Computed values

Task: estimate the r2SCAN result for B1 O4 V1 (I-4) (remark: without LO-TO splitting).
Answer: top optical phonon 1068 cm⁻¹

Task: estimate the r2SCAN+rVV10 result for Ag2 I1 Na2 (R-3m).
Answer: energy of formation -0.42 eV per atom

Q: What does r2SCAN give for La2 Mg1 O4 (Cmce)?
A: The volume is 13.7 Å³ per atom.

Task: estimate the r2SCAN result for Ru2ZnTe (Fm-3m).
Answer: calculated band gap 0.00 eV

Task: estimate the PBEsol result for rutile-type ruthenia.
Answer: phonon-limited resistivity at 300 K along the best direction 40.37 μΩ cm, ratio of the highest to the lowest resistivity by direction 1.03, phonon-limited resistivity at 77 K by Ziman's formula 2.49 μΩ cm, rise of the phonon-limited resistivity with temperature at 300 K 0.48 % per K, Drude lifetime of the electrons at 300 K 9.1 fs and plasma energy in PBEsol 3.64 eV
In experiments on RuO2 (P42/mnm), the plasma energy is 5.22 eV (Drude term of Drude-Lorentz fit, bulk).

Task: estimate the PBE force theorem, Monte Carlo result for chromic sulfide (C2/m) (transition: Néel).
Answer: Néel temperature by the force theorem 183 K
Experiment gives Cr2S3 (phase not stated) a Néel temperature of 122 K.

Task: estimate the r2SCAN result for Ba2PbZrO6 (P4/nbm).
Answer: static permittivity 34.5

Q: What does r2SCAN+rVV10, for the best-conducting or the mean polarisation give for Nb2CS2 (R-3m)?
A: The energy of the lowest plasmon for the best-conducting or the mean polarisation is 22.16 eV.